{"formula": "BiSc₃S₆", "sg": "P2₁/m", "xc": "r2SCAN+rVV10", "ρ [g/cm3]": 4.29, "E_hull (compound itself excluded from the hull) [meV per atom]": 35, "energy of cohesion [eV per atom]": 5.10}
{"formula": "pyrochlore Gd₂Sn₂O₇", "xc": "r²SCAN", "ρ [g/cm3]": 7.67, "E_hull (compound itself excluded from the hull) [meV per atom]": -91, "energy of cohesion [eV per atom]": 5.93}
{"formula": "Sr₁₅SnGe₁₆O₄₈", "sg": "I4mm", "xc": "r2SCANh", "ρ [g/cm3]": 6.40, "E_hull (compound itself excluded from the hull) [meV per atom]": 101}
{"formula": "La₂Fe₂Ge₂N", "sg": "C2/m", "xc": "r²SCAN", "ρ [g/cm3]": 6.86, "E_hull (compound itself excluded from the hull) [meV per atom]": 4, "energy of cohesion [eV per atom]": 5.03, "density of states at the Fermi level [per eV per atom]": 0.38}
{"formula": "BiMgO₃", "sg": "R3", "xc": "r²SCAN", "ρ [g/cm3]": 7.43, "E_hull (compound itself excluded from the hull) [meV per atom]": 78, "energy of cohesion [eV per atom]": 4.26}
{"formula": "CaMoN₂", "sg": "Pnma", "case": "spin-restricted", "xc": "r²SCAN", "ρ [g/cm3]": 5.66, "energy of cohesion [eV per atom]": 5.27, "density of states at the Fermi level [per eV per atom]": 0.227}
{"formula": "Hg₁₅Cd₁₇O₃₂", "sg": "C2/m", "case": "spin-restricted", "xc": "r2SCANh", "ρ [g/cm3]": 9.11}
{"formula": "Sb2Te2S", "sg": "Pnma", "xc": "r2SCAN+rVV10", "ρ [g/cm3]": 5.90, "E_hull (compound itself excluded from the hull) [meV per atom]": 44, "energy of cohesion [eV per atom]": 2.88}
{"formula": "PdSn", "sg": "Pnma", "xc": "r²SCAN", "ρ [g/cm3]": 9.60, "E_hull (compound itself excluded from the hull) [meV per atom]": -45, "energy of cohesion [eV per atom]": 4.19, "density of states at the Fermi level [per eV per atom]": 0.25}
{"formula": "Sr7MgAl12O24Se2", "sg": "R3m", "xc": "r²SCAN", "ρ [g/cm3]": 3.19, "E_hull (compound itself excluded from the hull) [meV per atom]": 30, "energy of cohesion [eV per atom]": 6.04}
{"formula": "As₂Te₂Se", "sg": "C2/m", "xc": "r2SCAN+D4", "ρ [g/cm3]": 5.73, "E_hull (compound itself excluded from the hull) [meV per atom]": -4}
{"formula": "CaRu₂P₂", "sg": "I4/mmm", "xc": "r²SCAN", "ρ [g/cm3]": 6.24, "E_hull (compound itself excluded from the hull) [meV per atom]": -160, "energy of cohesion [eV per atom]": 5.32, "density of states at the Fermi level [per eV per atom]": 0.25}
{"formula": "TiCrAs₂", "sg": "P3̄m1", "xc": "r²SCAN", "ρ [g/cm3]": 6.08, "E_hull (compound itself excluded from the hull) [meV per atom]": -2, "energy of cohesion [eV per atom]": 4.21, "density of states at the Fermi level [per eV per atom]": 0.36}
{"formula": "Ni₆Zn₃In", "sg": "P2₁/m", "xc": "r2SCAN+rVV10", "ρ [g/cm3]": 9.28, "E_hull (compound itself excluded from the hull) [meV per atom]": 41, "energy of cohesion [eV per atom]": 3.87, "density of states at the Fermi level [per eV per atom]": 0.51}
{"formula": "Sc₅GaS₄", "sg": "I4/m", "xc": "r²SCAN", "ρ [g/cm3]": 3.82, "E_hull (compound itself excluded from the hull) [meV per atom]": 17, "energy of cohesion [eV per atom]": 5.29, "density of states at the Fermi level [per eV per atom]": 0.34}
{"formula": "Ti₈Nb₂CrSb₅", "sg": "I422", "xc": "r²SCAN", "ρ [g/cm3]": 6.96, "E_hull (compound itself excluded from the hull) [meV per atom]": 49, "energy of cohesion [eV per atom]": 4.61, "density of states at the Fermi level [per eV per atom]": 0.81}